DFT results

DFT-PBEsol run on Co₂Si₄TiW [#10] finished: mean atomic volume = 12.8 Å3/atom
DFT-r2SCAN run on H₅K₃Mn [#140], neutral hydrogen monovacancy (1-fold site), 36 atoms per supercell (remark: not the ground state) finished: net spin magnetisation per cell = 19 μB, maximum local spin moment = 3.654 μB
DFT-r2SCAN run on Pt₃Ti₄ [#148], molybdenum replacing titanium (site 2 of 3), sublattice concentration 1/16 finished: density of states within about 0.4 eV of the Fermi energy = 0.854 states/eV per atom
MS0 run on Pt2CuIn4 [R-3m] finished: density of states within about 0.2 eV of the Fermi energy = 0.435 states/eV per atom
PET-OMat-S (machine-learned potential) run on AuFePt₂ [#123] finished: mean atomic volume = 15.4 Å3/atom
DFT-r2SCAN run on AsPSc₄Se₂ [#10] finished: mean atomic volume = 20.1 Å3/atom
DFT-PBEsol run on AlMnPtTi [#216], (110) surface, thickness t = 4.2 Å (remark: doubtful) finished: surface formation energy = 2.17 J/m²
r²SCAN+D3(BJ)+SOC run on hexagonal H₃LaO₃, (0001) surface, thickness t = 7.6 Å finished: EA = 1.05 eV
r²SCAN-L run on Ti5Si3 [P63/mcm], W substituting for Ti (8-fold site), 1 in 20 finished: density of states within about 0.4 eV of the Fermi energy = 0.709 states/eV per atom
DFT-r2SCAN run on L12 Au₃Pt [#221] finished: mean atomic volume = 16.9 Å3/atom
DFT-PBEsol run on Co₅FeZr₆ [#65], (010) surface, thickness t = 13.3 Å finished: work function Φ = 3.91 eV
DFT-PBEsol run on Al₂FeRh₃ [#123], (101) surface, thickness t = 5.6 Å finished: net magnetic moment μ = 0.69 μ_B/atom